{"formula": "NiCo5ZrGe6", "sg": "Cmm2", "case": "-1% (010) biaxial strain", "xc": "PBEsol+DMFT", "largest screened d-shell local moment in the paramagnetic phase [μB]": 0.234, "max. instantaneous d moment [μB]": 1.406, "quasiparticle mass enhancement factor m*/m_b": 1.352}
{"formula": "GaV2Cl6", "sg": "C2/m", "xc": "PBEsol+DMFT", "largest screened d-shell local moment in the paramagnetic phase [μB]": 2.886, "max. instantaneous d moment [μB]": 3.000}
{"formula": "Ca3Mn2FeO9", "sg": "P3m1", "case": "on the lattice of Sr3Mn2FeO9", "xc": "PBEsol+DMFT", "largest screened d-shell local moment in the paramagnetic phase [μB]": 3.543, "max. instantaneous d moment [μB]": 3.725}
{"formula": "InCo4Pt", "sg": "P-6m2", "xc": "PBEsol+DMFT", "largest screened d-shell local moment in the paramagnetic phase [μB]": 1.049, "max. instantaneous d moment [μB]": 1.691, "quasiparticle mass enhancement factor m*/m_b": 2.598}
{"formula": "Ti2ZnO4", "sg": "Cmcm", "xc": "PBEsol+DMFT", "largest screened d-shell local moment in the paramagnetic phase [μB]": 0.203, "max. instantaneous d moment [μB]": 1.341, "quasiparticle mass enhancement factor m*/m_b": 1.435}
{"formula": "Os2Rh5Cu", "sg": "I4/mmm", "case": "on the lattice of Fe2Rh5Cu", "xc": "PBEsol+DMFT", "largest screened d-shell local moment in the paramagnetic phase [μB]": 0.085, "max. instantaneous d moment [μB]": 1.290, "quasiparticle mass enhancement factor m*/m_b": 1.084}
{"formula": "AgCo3Ru", "sg": "R3m", "case": "at 4 GPa", "xc": "PBEsol+DMFT", "largest screened d-shell local moment in the paramagnetic phase [μB]": 1.149, "max. instantaneous d moment [μB]": 1.723, "quasiparticle mass enhancement factor m*/m_b": 2.604}
{"formula": "hexagonal niobium diboride", "case": "[11-20]–[0001] shear strain: +4.5%", "xc": "PBEsol+DMFT", "largest screened d-shell local moment in the paramagnetic phase [μB]": 0.084, "max. instantaneous d moment [μB]": 1.678, "quasiparticle mass enhancement factor m*/m_b": 1.063}
{"formula": "RuCa2LiO6", "sg": "I4/m", "case": "+1.6% strain applied along the [110] axis", "xc": "PBEsol+DMFT", "largest screened d-shell local moment in the paramagnetic phase [μB]": 0.510, "max. instantaneous d moment [μB]": 1.751, "quasiparticle mass enhancement factor m*/m_b": 1.346}
{"formula": "GaInMo2O8", "sg": "Imm2", "xc": "PBEsol+DMFT", "largest screened d-shell local moment in the paramagnetic phase [μB]": 1.384, "max. instantaneous d moment [μB]": 1.968}
{"formula": "Ni5Mn", "sg": "C2/m", "xc": "PBEsol+DMFT", "largest screened d-shell local moment in the paramagnetic phase [μB]": 3.254, "max. instantaneous d moment [μB]": 3.475}
{"formula": "Fe2Mg2Ge2N", "sg": "C2/m", "xc": "PBEsol+DMFT", "largest screened d-shell local moment in the paramagnetic phase [μB]": 0.316, "max. instantaneous d moment [μB]": 1.795, "quasiparticle mass enhancement factor m*/m_b": 1.381}
{"formula": "Ta2VO6", "sg": "P42/mnm", "case": "+2% biaxial strain in the (001) plane", "xc": "PBEsol+DMFT", "remark": "not the ground state", "largest screened d-shell local moment in the paramagnetic phase [μB]": 2.891, "max. instantaneous d moment [μB]": 2.991}
{"formula": "Mo2Ir3Au3", "sg": "Pmmn", "xc": "PBEsol+DMFT", "largest screened d-shell local moment in the paramagnetic phase [μB]": 0.264, "max. instantaneous d moment [μB]": 1.837, "quasiparticle mass enhancement factor m*/m_b": 1.112}
{"formula": "Ca2Ni2Cu", "sg": "Immm", "xc": "PBEsol+DMFT", "largest screened d-shell local moment in the paramagnetic phase [μB]": 0.070, "max. instantaneous d moment [μB]": 0.895, "quasiparticle mass enhancement factor m*/m_b": 1.228}
{"formula": "Cu2CaO3", "sg": "Pmmn", "case": "-1.5% strain applied along the [100] axis", "xc": "PBEsol+DMFT", "largest screened d-shell local moment in the paramagnetic phase [μB]": 0.816, "max. instantaneous d moment [μB]": 0.928}
{"formula": "Co2Au2CuSb", "sg": "P-6m2", "xc": "PBEsol+DMFT", "largest screened d-shell local moment in the paramagnetic phase [μB]": 1.027, "max. instantaneous d moment [μB]": 1.616, "quasiparticle mass enhancement factor m*/m_b": 2.296}
{"formula": "Al6Nb2Ta3", "sg": "Cmmm", "xc": "PBEsol+DMFT", "largest screened d-shell local moment in the paramagnetic phase [μB]": 0.103, "max. instantaneous d moment [μB]": 1.741, "quasiparticle mass enhancement factor m*/m_b": 1.038}
{"formula": "MnCo4Al5", "sg": "P4/mmm", "xc": "PBEsol+DMFT", "largest screened d-shell local moment in the paramagnetic phase [μB]": 1.996, "max. instantaneous d moment [μB]": 2.595}
{"formula": "A15 PtMo3", "sg": "Pm-3n", "xc": "PBEsol+DMFT", "largest screened d-shell local moment in the paramagnetic phase [μB]": 0.134, "max. instantaneous d moment [μB]": 1.779, "quasiparticle mass enhancement factor m*/m_b": 1.121}
{"formula": "Fe5Cr3", "sg": "Cmmm", "xc": "PBEsol+DMFT", "largest screened d-shell local moment in the paramagnetic phase [μB]": 0.544, "max. instantaneous d moment [μB]": 2.004, "quasiparticle mass enhancement factor m*/m_b": 1.669}
{"formula": "Li3NbS3Se", "sg": "R3m", "xc": "PBEsol+DMFT", "largest screened d-shell local moment in the paramagnetic phase [μB]": 0.047, "max. instantaneous d moment [μB]": 1.659}
{"formula": "Ni5CoFe", "sg": "Imm2", "xc": "PBEsol+DMFT", "largest screened d-shell local moment in the paramagnetic phase [μB]": 2.044, "max. instantaneous d moment [μB]": 2.498}
{"formula": "Sn2FeSrGe", "sg": "I4mm", "xc": "PBEsol+DMFT", "largest screened d-shell local moment in the paramagnetic phase [μB]": 0.952, "max. instantaneous d moment [μB]": 1.960, "quasiparticle mass enhancement factor m*/m_b": 1.731}
{"formula": "VSrF6", "sg": "Fm-3m", "xc": "PBEsol+DMFT", "largest screened d-shell local moment in the paramagnetic phase [μB]": 0.975, "max. instantaneous d moment [μB]": 1.372}
{"formula": "Sr2CuO2Cl2", "sg": "I4/mmm", "xc": "PBEsol+DMFT", "largest screened d-shell local moment in the paramagnetic phase [μB]": 0.813, "max. instantaneous d moment [μB]": 0.922}
{"formula": "Fe6Co", "sg": "R-3m", "case": "at 3 GPa", "xc": "PBEsol+DMFT", "largest screened d-shell local moment in the paramagnetic phase [μB]": 1.837, "max. instantaneous d moment [μB]": 2.365}
{"formula": "D022 vanadium trialuminide", "sg": "I4/mmm", "case": "+1% (110) biaxial strain", "xc": "PBEsol+DMFT", "largest screened d-shell local moment in the paramagnetic phase [μB]": 0.175, "max. instantaneous d moment [μB]": 1.853, "quasiparticle mass enhancement factor m*/m_b": 1.267}
{"formula": "Ti4O5", "sg": "I4/m", "case": "+1% (001) biaxial strain", "xc": "PBEsol+DMFT", "largest screened d-shell local moment in the paramagnetic phase [μB]": 0.186, "max. instantaneous d moment [μB]": 1.435, "quasiparticle mass enhancement factor m*/m_b": 1.374}
{"formula": "NbTaN2", "sg": "Pc", "xc": "PBEsol+DMFT", "largest screened d-shell local moment in the paramagnetic phase [μB]": 0.015, "max. instantaneous d moment [μB]": 1.568}
{"formula": "CrFe5Al4", "sg": "P4/mmm", "case": "+2.25% uniaxial strain along [001], other dimensions held", "xc": "PBEsol+DMFT", "largest screened d-shell local moment in the paramagnetic phase [μB]": 0.628, "max. instantaneous d moment [μB]": 2.020, "quasiparticle mass enhancement factor m*/m_b": 1.693}
{"formula": "V6C3N", "sg": "R3", "case": "constrained to the Ta6C3N lattice", "xc": "PBEsol+DMFT", "largest screened d-shell local moment in the paramagnetic phase [μB]": 0.352, "max. instantaneous d moment [μB]": 1.907, "quasiparticle mass enhancement factor m*/m_b": 1.466}